{"formula": "gas-phase DEA channel RuBr2(CO)3 + e⁻ → RuBr2(CO)2⁻ + CO", "xc": "r²SCAN-D4//ωB97X-D3(BJ)", "remark": "not checked against measurements", "thermochemical threshold Eth(0 K) [eV]": -1.68}
{"formula": "HF on O-precovered Mo(110) (half monolayer, threefold hollows, 2×1 periodicity)", "case": "associative (non-dissociative) adsorption at 0.89 nm⁻²", "xc": "r²SCAN+rVV10", "remark": "at best metastable, as a reacted form is lower in r2SCAN+rVV10", "deformation energy of the substrate [eV]": 0.10, "adsorbate deformation energy [eV]": 0.10, "interaction energy of the deformed adsorbate and surface [eV]": -0.71, "E_ads,nl (nonlocal dispersion part of the adsorption energy) [eV]": -0.11, "ΔZPE of adsorption [eV]": 0.06, "maximum harmonic frequency of the adsorbate [cm⁻¹]": 2858}
{"formula": "amorphous In-Ga-Zn oxide (In:Ga:Zn = 1:1:2)", "case": "O atom (bonded to 1 In, 2 Ga and 1 Zn at 1.89 to 2.44 Å), defect-free, quenched sample 4", "xc": "LAK on r²SCAN geometries", "remark": "such values missed their lab check; a learned potential made the glass", "C_Q (e²qQ/h) of ¹⁷O [MHz]": 4.93}
{"formula": "α-AlF3(01-12) with an added AlF3 monomer", "case": "ligand transfer F* + Si(CH3)4 → CH3* + SiF(CH3)3, which hands CH3 to the added Al atom (originally bonded to 5 F), surface area of 1.92 nm² per cell", "xc": "transition-state theory on ωB97M-V//r²SCAN+rVV10", "remark": "r2SCAN+rVV10 missed its lab check on barriers; a higher saddle may lie on the way; the barrier may be largely the molecule's release from another site", "base-10 logarithm of the forward rate constant in s⁻¹ at 150 °C, with the adsorbed state as the initial state": -3.8, "base-10 logarithm of the forward rate constant in s⁻¹ at 250 °C, with the adsorbed state as the initial state": -0.5, "base-10 logarithm of the forward rate constant in s⁻¹ at 350 °C, with the adsorbed state as the initial state": 1.8}
{"formula": "clean AlN(11-20)", "case": "neutral C atom on N's site, 1.07 nm² cell", "xc": "r²SCAN+rVV10", "remark": "this method missed its lab check", "segregation energy from the fifth atomic layer to the top atomic layer (negative if favourable) [eV]": -1.04, "segregation energy from the fifth atomic layer to the second atomic layer (negative if favourable) [eV]": -0.23, "segregation energy from the fifth atomic layer to the third atomic layer (negative if favourable) [eV]": -0.16, "segregation energy from the fifth atomic layer to the fourth atomic layer (negative if favourable) [eV]": -0.02}
{"formula": "diamond cubic Si", "case": "O-vacancy pair (O(i)–Va(Si)), total spin moment of 1 μB in the +1 charge state and 0 μB in the 0 charge state", "xc": "HSE06 + one-dimensional multiphonon theory", "remark": "a lower electronic state was found; one vibration describes it poorly; such values missed their lab check badly, and real capture can be far faster", "σp(T = 300 K) for direct multiphonon capture of a hole at a defect of charge 0 [cm²]": 8.5e-17, "σp(T = 150 K) for direct multiphonon capture of a hole at a defect of charge 0 [cm²]": 2.7e-18, "σp(T = 450 K) for direct multiphonon capture of a hole at a defect of charge 0 [cm²]": 2.4e-16, "nonradiative hole capture coefficient at 300 K, direct multiphonon emission, for a centre initially in charge state 0 [cm³/s]": 1.3e-09, "apparent activation energy Eσ for hole capture at charge 0, from the cross-section near 300 K [eV]": 0.08}
{"formula": "atomic I adsorbed on Si-terminated ZrSi2(021) (axes c < a < b)", "xc": "optB88-vdW//rev-vdW-DF2", "remark": "the same calculation in rev-vdW-DF2 missed its lab check on binding energies", "adsorption free energy in the harmonic approximation at 200 °C and 10 Pa [eV]": -1.98, "adsorption free energy in the harmonic approximation at 300 °C and 10 Pa [eV]": -1.77, "adsorption free energy in the harmonic approximation at 400 °C and 10 Pa [eV]": -1.57}
{"formula": "WSi2", "sg": "I4/mmm, No. 139", "case": "Mo diffusion via vacancies, at a W lattice site with a paired W vacancy, rich limits bounded by the pure elements or by spontaneously forming vacancies, no competing compounds included", "xc": "RPBE on r²SCAN geometries", "remark": "the same calculation in r2SCAN missed its lab check; may not be converged with the cell's size; a structure wasn't relaxed in its final electronic state; an upper bound; diffusion in real samples may be far faster", "diffusion activation energy at the equilibrium vacancy concentration under W-rich conditions [eV]": 9.42, "diffusion activation energy at the equilibrium vacancy concentration under Si-rich conditions [eV]": 8.51}
{"formula": "free-standing (010) slab of monoclinic (P21/c) ZrO2 with 6 cation layers", "case": "1 O replaced by NH on each surface per 27 Å² cell", "xc": "r²SCAN+rVV10", "remark": "not checked against measurements", "magnitude of the in-plane cation–anion polar displacement at the film center [Å]": 0.043, "out-of-plane polar displacement of cations relative to anions at the film centre (magnitude) [Å]": 0.000}
{"formula": "Al7BN8", "sg": "Cm, No. 8", "case": "Al-site Sb (Sb(Al)), chemically ordered alloy, 4b site, 4 N neighbors, mean bond length 1.90 Å", "xc": "DD-RSH-CAM", "shortest Sb–N bond length, q = +2 [Å]": 1.94, "Δr(Sb) from the lattice site, q = +2 [Å]": 0.04, "shortest Sb–N bond length, q = +1 [Å]": 2.00, "Δr(Sb) from the lattice site, q = +1 [Å]": 0.20, "shortest Sb–N bond length, q = 0 [Å]": 2.04, "Δr(Sb) from the lattice site, q = 0 [Å]": 0.30}
{"formula": "filled skutterudite Co4SnSb12", "case": "geometry optimized at the r²SCAN level", "xc": "LAK", "Fermi velocity averaged over the Fermi surface [×10⁵ m/s]": 5.08}
{"formula": "ZrO2:(Y,Ta) in the polar Pca2₁ phase, on 3.12% and 3.12% of cation sites respectively", "case": "stress-free, Zr30YTaO64 SQS supercell, one configuration", "xc": "GGA-PBEsol", "mean static k value at fixed strain": 26.5, "static relative permittivity εr along the long axis a at constant strain": 22.8, "ε22(0), electronic plus ionic, at fixed strain": 29.2, "εc at fixed strain (static, polar axis)": 27.6}